DFT results

Task: estimate the r²SCAN+rVV10 result for Cl-covered Ru(10-10) at a coverage of 6.5 Cl atoms/nm², starting from the clean surface (periodic surface cell, 0.92 nm² in area) (remark: from a provisional projection; r2SCAN+rVV10's magnetism here may be an artefact).
Answer: mean ICOHP per Cl–Ru bond, added Cl with 3 Ru neighbours -1.85 eV and average covalent bond order ICOBI between Cl and Ru for newly added Cl bonded to 3 Ru 0.26